the reaction Mo(OH)Cl4* → MoCl4* + OH* on Mo(111)
functional: harmonic transition-state theory on r2SCAN+rVV10//rev-vdW-DF2
remark: the same calculation in rev-vdW-DF2 missed its lab check on barriers; the path may rise further; only an estimate, as no saddle converged; further bonds break past the saddle
log10 of the forward rate coefficient in s⁻¹ at 200 °C: 11.4
log10 of the forward rate coefficient in s⁻¹ at 300 °C: 12.0
log10 of the forward rate coefficient in s⁻¹ at 400 °C: 12.2
log10 of the reverse rate constant in s⁻¹ at 300 °C, per site at unit coverages: 13.1

reaction Ru(C6H6)(chd)* + O* → Ru(C6H6)* + cyclo[CH(O)CH2CH2CHCHCH]* on Ru(0001) precovered with 7.5 O per nm², 1.59 nm² cell, chd: 1,3-cyclohexadiene
functional: harmonic transition-state theory on rev-vdW-DF2
remark: this method missed its lab check on clean surfaces' barriers; only an estimate, as no saddle converged; may be too fast, as any rise to the separated fragments isn't counted
log10 of the forward reaction rate per site in s⁻¹ at unit coverages and 200 °C: -36.9
log10 of the forward reaction rate per site in s⁻¹ at unit coverages and 300 °C: -28.3
log10 of the forward reaction rate per site in s⁻¹ at unit coverages and 400 °C: -22.3